First-principles data

crystal, system, functional, remark, result
Nb at the Σ5 (210)[001] symmetric tilt grain boundary in fcc Cu, one solute atom per 0.86 nm², RPBE, the same calculation in r2SCAN missed its lab check, "segregation energy at the most stable site, relative to a substitutional site in bulk Cu (negative = favorable segregation) -0.46 eV"
hydroxylated (1-102) face of α-Al2O3 with 4.1 singly coordinated and 4.1 multiply coordinated OH groups per nm², "band of the O-H stretch of hydrogen-bonded OH bonded to three Al (the lower in wavenumber of 2 such; one mode per cell) at the reacting site after the step O-H* + HfCl4 → O-HfCl3* + HCl, cell area 1.2 nm²", GGA-PBEsol, "not checked against measurements; the product may have lower forms; rough, from few k-points", "I_IR per cell (in-plane, x + y) 2300 km/mol"
cubic diamond (C), "N in an interstitial position (N_{i}), charge 0, C2v symmetry, local vibrational mode: the highest of 2, mainly a stretch of C-N", r²SCAN, -, harmonic ¹⁴N → ¹⁵N isotope shift for the defect N atom -28.9 cm^-1; isotopic shift Δω in the harmonic approximation (¹³C relative to ¹²C at a site 1.27 Å from the N of the defect) -37.6 cm^-1
amorphous Ga-Zn-O with Ga:Zn = 1:1, "O atom (neighbours Zn at 1.88 Å (which has 4 O), Ga at 1.88 Å (4 O), Zn at 2.07 Å (3 O), Zn at 2.25 Å (4 O); 2.67 Å from the defect) at interstitial H (charge -1; as H on metal; nearest metals Zn at 1.6 Å, Zn at 1.8 Å, Ga at 2.9 Å, Zn at 3.2 Å and Zn at 3.3 Å)", HSE06 ΔSCF on r2SCAN geometries, "not checked against measurements; a learned potential made the glass; usually not the lowest form at this charge; without the cell's charged background, about 0.2 eV higher per unit of positive charge", ΔE_B(O 1s) with respect to the pristine-film O average -0.46 eV